Calculated properties

* monoclinic hafnium oxide (space group P2_1/c, No. 14), interstitial Ir (Ir_{i}), spin state with total moment 1 μB for defect charge +2 and 0 μB for defect charge +1: HISS (remark: the host also self-traps holes; such values missed their lab check) vertical emission energy if radiative (hole capture at charge +1) 2.04 eV, vertical photoionization energy (hole release from charge +2) 4.05 eV